* RhCuAl4 (I422), (100) surface, 5.9 Å film: PBE (remark: doubtful) density of states within about 0.2 eV of the Fermi energy 0.435 states/eV per atom
* MgCdZnO3 (P3m1): PBE elastic constant C33 263.7 GPa, elastic constant C44 51.39 GPa
* CoCu2 (#12): r2SCAN density of states within about 0.2 eV of the Fermi energy 0.560 states/eV per atom, spin polarization P close to the Fermi level -49.63 %, largest local spin magnetic moment μ_spin 1.863 Bohr magnetons
* Ga2Al2NP3 (#8): PBE ΔHf -0.52 eV per atom
* Al3GaP4 (P-43m): r2SCAN ΔHf -0.69 eV per atom
* AlGaSb2 (Cm): PBEsol (remark: doubtful: the gap is so narrow that the bands may be inverted) electron effective mass m* 0.05 m0
* ZrS2 (#14), (001) surface, 9.3 Å slab: HSE06@PBE electron affinity χ 3.81 eV
* Mo2ReS3Se3 (Cm), sheet, 2 layers: optB88-vdW (remark: doubtful) E_vac − EF 4.10 eV
* TaSnS4, 2D sheet: PBEsol E_vac − EF 5.51 eV
* BiSbSeTe2 (#160), 2D sheet, 1-layer: HSEsol calculated min. direct gap 1.690 eV
* ordered In0.5Ga0.5S0.25Se0.75 (#156), Ge atom occupying a Ga lattice site (site 2 of 2), 1 of 8 replaced: LDA (remark: doubtful: the moment doesn't fit the electron count, so bands are partly filled on this k-mesh) net spin magnetic moment per cell 0.557 Bohr magnetons, largest local spin magnetic moment μ_spin 0.107 Bohr magnetons
* alpha-KBH4 (#216): PBE (remark: doubtful) unit-cell edge length a 6.660 Å [measured: a = 6.729 Å (cubic)]